Computed values

Ge2Sb2Te5 (0001) (P-3m1) covered by W (111) (Pm-3n); r²SCAN+rVV10 (remark: this method failed a lab check: work of separation); work per unit area to separate the interface into two free surfaces 2.81 J m-2
Mo (110) (Im-3m) covered by NbSb2 (001) (C2/m); r²SCAN+rVV10; work per unit area to separate the interface into two free surfaces 4.12 J m-2; minimum atom–atom distance between film and substrate 2.59 Å; contact potential -0.96 eV
Cu2HgGeS4 (110) (I-42m) covered by LaGaO3 (001) (Pnma); r²SCAN+rVV10; work per unit area to separate the interface into two free surfaces 0.80 J m-2; minimum atom–atom distance between film and substrate 1.90 Å; dipole potential step across the interface -0.05 eV
P63/mmc Mo2GaC(10-10) on F-43m InP(110); r²SCAN+rVV10 (remark: this method failed a lab check: work of separation); work per unit area to separate the interface into two free surfaces 1.02 J m-2
NdCd (110) (Pm-3m) covered by HfN (100) (Fm-3m); r²SCAN+rVV10; work per unit area to separate the interface into two free surfaces 2.05 J m-2; minimum atom–atom distance between film and substrate 2.66 Å; contact potential -1.32 eV
Ru (0001) (P63/mmc) covered by Cu6Sn5 (100) (C2/c); r²SCAN+rVV10; work per unit area to separate the interface into two free surfaces 3.18 J m-2; minimum atom–atom distance between film and substrate 2.50 Å; contact potential -0.57 eV
NdSb (100) (Fm-3m) covered by LaS (100) (Fm-3m); r²SCAN+rVV10; work per unit area to separate the interface into two free surfaces 0.90 J m-2; minimum atom–atom distance between film and substrate 3.26 Å; contact potential -1.91 eV
Ag (111) (Fm-3m) covered by Hf3AlN (001) (Cmcm); r²SCAN+rVV10; work per unit area to separate the interface into two free surfaces 2.51 J m-2; minimum atom–atom distance between film and substrate 2.54 Å; contact potential -0.56 eV
AgMg (110) deposited on calcium hexaboride-type YB6 (111); r²SCAN+rVV10; reversible work per unit area to separate the interface into two free surfaces 1.54 J m-2; effective work of adhesion min(W_sep, 2γ_metal) 1.54 J m-2; θc 66 deg; separation between the metal and substrate slabs 1.76 Å
PbBi2S4 (001) (Pnma) covered by NbFeSb (110) (F-43m); r²SCAN+rVV10; work per unit area to separate the interface into two free surfaces 2.03 J m-2; minimum atom–atom distance between film and substrate 2.21 Å; dipole potential step across the interface -0.88 eV
GaN (110) (F-43m) covered by Hf3AlN (010) (Cmcm); r²SCAN+rVV10 (remark: this method failed a lab check: work of separation); work per unit area to separate the interface into two free surfaces 4.06 J m-2
Pm-3m ScPt3(100) on P4/mmm TiAlN2(001) [rock salt (100)]; r²SCAN+rVV10; work per unit area to separate the interface into two free surfaces 3.76 J m-2; minimum atom–atom distance between film and substrate 2.43 Å; contact potential 2.69 eV